## Sc2SbAs (P63/mmc)
r2SCAN meta-GGA results
calculated band gap with spin-orbit coupling: 0.00 eV